At the r²SCAN level, the CrHf/HfSiO4 interface (remark: a learned potential made the glass) shows a work function of the separated electrode of 3.428 eV and an unrelaxed work of adhesion of 2.512 J/m^2.
According to r2SCAN+rVV10, the rutile-structured SnO2(100)–Au(001) interface has an interfacial separation of 2.06 Å.
At the dielectric-dependent PBE0 level, 4H-SiC with a Ga2Sn2O7 overlayer (remark: a learned potential made the glass) shows a calculated band-gap energy of the gate insulator of 3.377 eV.
According to r2SCAN+rVV10 with HSE06 band edges, the PtTe2/PtSeTe vdW heterojunction (remark: this method failed a lab check: barrier for holes) has a valence-band offset (PtSeTe minus PtTe2) of -0.292 eV.
At the r2SCAN+rVV10 level, PrMg2(100) [Fd-3m]/ZnSe(100) [F-43m] (remark: this method failed a lab check: work of separation) shows a work per unit area to separate the interface into two free surfaces of 1.60 J/m^2.
At the r2SCAN+rVV10 with HSE06 band edges level, I-42d CuAlTe2(103) on I-42d CuGaTe2(103), fit 2 (remark: not checked against measurements) shows a valence-band offset (CuAlTe2 minus CuGaTe2) of -0.28 eV and a conduction-band offset (CuAlTe2 minus CuGaTe2) of 0.63 eV.
According to r2SCAN+rVV10, Pr2O3(0001) [P-3m1]/Sc2Si2O7(010) [C2/m] has a work per unit area to separate the interface into two free surfaces of 1.59 J/m^2, a shortest distance across the interface of 2.05 Å and an interfacial dipole energy of 0.20 eV.
At the r2SCAN+rVV10 level, NaI(110) [Fm-3m]/LaAlO3(10-14) [R-3c] shows a work per unit area to separate the interface into two free surfaces of 0.54 J/m^2, a shortest distance across the interface of 2.21 Å and an interfacial dipole energy of -0.33 eV.
According to a dielectric-dependent hybrid + SOC, YLuO3/CaZr0.75Ti0.25O3 on CaZr0.75Ti0.25O3(001) has a valence-band offset (YLuO3 minus CaZr0.75Ti0.25O3) of 0.808 eV, a calculated band gap of YLuO3 of 6.311 eV and a calculated band gap of CaZr0.75Ti0.25O3 of 4.994 eV.
According to r2SCAN+rVV10, the B-terminated aluminium diboride-structured NbB2(0001)–Ag(111) interface has a reversible work per unit area to separate the interface into two free surfaces of 2.36 J/m^2, a Wad (capped at 2γ_metal) of 2.36 J/m^2, an equilibrium contact angle of 25 ° and an interfacial separation of 2.23 Å.
According to r2SCAN+rVV10 with HSE06 band edges, the SiO2(01-11) [P3221]/In2O3(100) [Ia-3] heterojunction has a valence-band offset (SiO2 minus In2O3) of -2.44 eV and a conduction-band offset (SiO2 minus In2O3) of 2.82 eV.
According to r2SCAN+rVV10, P63/mmc Zr(0001) on P42/ncm AuBr(001) has a shortest distance across the interface of 2.70 Å and an interfacial dipole energy of -1.03 eV.
According to r2SCAN+rVV10, NbGa3(001) [I4/mmm]/PtSe2(0001) [P-3m1] has a work per unit area to separate the interface into two free surfaces of 1.11 J/m^2, a shortest distance across the interface of 2.59 Å and a junction contact potential of -0.54 eV.
At the r2SCAN+rVV10 with HSE06 band edges level, the Ta2O5(100) [C2/c]/CaCd2Sb2(0001) [P-3m1] heterojunction shows a valence-band offset (Ta2O5 minus CaCd2Sb2) of -4.72 eV and a conduction-band offset (Ta2O5 minus CaCd2Sb2) of -0.62 eV.
At the r2SCAN+rVV10 with HSE06 band edges level, I-42d MgSiAs2(001) on R-3m CuInO2(11-20) shows a valence-band offset (MgSiAs2 minus CuInO2) of 0.76 eV and a conduction-band offset (MgSiAs2 minus CuInO2) of 0.83 eV.
According to r2SCAN+rVV10, CoF2(100) [P42/mnm]/BeSe(110) [F-43m] has a work per unit area to separate the interface into two free surfaces of 1.13 J/m^2, a shortest distance across the interface of 1.53 Å and an interfacial dipole energy of -0.94 eV.
According to HSE06 + SOC, AlSb/GaSb on AlSb(110) has a conduction-band offset (GaSb minus AlSb) of -0.607 eV, a valence-band offset (AlSb minus GaSb) of -0.495 eV, a calculated band gap of AlSb of 1.543 eV and a calculated band gap of GaSb of 0.441 eV. Experimentally, the interface of GaSb with AlSb has a conduction band offset of 0.487 eV (AlSb's edge is the higher, 300 K) and a valence band offset of 0.4 eV (GaSb's edge is the higher, 300 K).
At the HSE06 + SOC level, an InSb0.0625As0.9375/Ga0.8125Al0.1875Sb heterostructure, coherently strained to (001)-oriented InAs shows a conduction-band offset (Ga0.8125Al0.1875Sb minus InSb0.0625As0.9375) of 1.031 eV, a valence-band offset (InSb0.0625As0.9375 minus Ga0.8125Al0.1875Sb) of -0.433 eV, a calculated band gap of InSb0.0625As0.9375 of 0.212 eV and a calculated band gap of Ga0.8125Al0.1875Sb of 0.810 eV.
According to r2SCAN+rVV10 with HSE06 band edges, an Au(111) [Fm-3m] contact on Si2N2O(010) [Cmc21] (remark: this method failed a lab check: a barrier's change between two metals on one substrate) has a Schottky barrier to the conduction band of 4.63 eV and a Schottky barrier to the valence band of 2.02 eV.
According to r2SCAN+rVV10, P63/mmc CrSb(10-11) on Fm-3m TiN(100) has a work per unit area to separate the interface into two free surfaces of 2.05 J/m^2, a shortest distance across the interface of 1.94 Å and a junction contact potential of 0.68 eV.
At the r2SCAN+rVV10 level, the La2PI2 bilayer (remark: this method failed a lab check: normal stiffness) shows a normal stiffness Kn of 33.9 GPa/nm.
According to r2SCAN+rVV10, Lu2SiO5(10-1) [C2/c]/KHgF3(100) [Pm-3m] has a work per unit area to separate the interface into two free surfaces of 1.96 J/m^2, a shortest distance across the interface of 2.06 Å and an interfacial dipole energy of 1.55 eV.
At the r2SCAN+rVV10 level, Ta3S2(010) [Aem2]/TbMg(100) [Pm-3m] shows a work per unit area to separate the interface into two free surfaces of 2.10 J/m^2, a shortest distance across the interface of 2.56 Å and a junction contact potential of 2.02 eV.
At the r2SCAN+rVV10 level, YPt2(100) [Fd-3m]/WO3(001) [P4/nmm] shows a shortest distance across the interface of 2.18 Å and an interfacial dipole energy of -2.99 eV.